| Formula | Theory | Remark | Result |
|---|---|---|---|
| P21/m HfTe3(001) on P63/mmc Nb2AlC(0001) | r2SCAN+rVV10 | - | work of separation 2.29 J/m²; shortest distance across 2.73 Å; contact potential -0.00469 eV |
| K₂Se(110)/Si(110) interface | r2SCAN+rVV10 | - | work of separation 0.801 J/m²; shortest distance across 2.34 Å; interface dipole -2.87 eV |
| I41md NbAs(103) on Fm-3m Mg2Ge(111) | r2SCAN+rVV10 with HSE06 band edges | this method failed a lab check: a barrier's change between two metals on one substrate | electron barrier 0.297 eV; hole barrier 0.124 eV |
| P-3m1 La2O3(0001) on C2/m In2Ge2O7(110) | r2SCAN+rVV10 with HSE06 band edges | - | valence offset (film less substrate) 1.71 eV; conduction offset (film less substrate) 3.11 eV |